Simulation summary

H2S/Si(100) adsorption system, bare p(2×2) substrate with buckled dimers, coverage 0.85 per nm², reacted: split into SH (on Si) and H (on Si), 1 S-H bond opened by RPBE-D3//r2SCAN+rVV10 (remark: the same calculation in r2SCAN+rVV10 missed its lab check; other products may be lower) => reactive adsorption energy from the gas (negative if exothermic) -2.05 eV